DFT results

According to r²SCAN+rVV10, Ca₅Sb₂Te₂ (space group Cmce) (T = 600 K) has a lattice thermal conductivity of 0.62 W/(m K), an isotopically pure lattice thermal conductivity of 0.62 W/(m K), a lattice thermal conductivity in 100 nm grains of 0.56 W/(m K), a lattice thermal diffusivity of 0.47 mm²/s, an isochoric heat capacity of 1.32 MJ/(m³ K) and a heat capacity weighted anharmonic linewidth percent of frequency of 6.8.

According to r²SCAN+rVV10, Au₂BaSSe₃Si (space group P1) (T = 600 K) has a lattice thermal conductivity (a) of 0.82 W/(m K), a lattice thermal conductivity (b) of 0.48 W/(m K) and a lattice thermal conductivity (c) of 0.51 W/(m K).

According to r²SCAN, CaCd2As2 (space group P-3m1) (at 300 K) has a lattice thermal conductivity of 2.4 W/(m K), an isotopically pure lattice thermal conductivity of 2.4 W/(m K), a lattice thermal conductivity in 100 nm grains of 1.5 W/(m K), a lattice thermal diffusivity of 1.4 mm²/s, an isochoric heat capacity of 1.65 MJ/(m³ K) and a heat capacity weighted anharmonic linewidth percent of frequency of 3.8.

At the r²SCAN level, scandium monogermanide (ScGe) (space group Cmcm) (T = 600 K) (remark: metallic, and in good metals electrons carry most of the heat; by r2SCAN, their part is 34 W/(m K) at 300 K; the lattice part leaves out scattering by electrons, so may be too high) shows a lattice thermal conductivity (a) of 9.1 W/(m K), a lattice thermal conductivity (b) of 5.5 W/(m K) and a lattice thermal conductivity (c) of 9.2 W/(m K).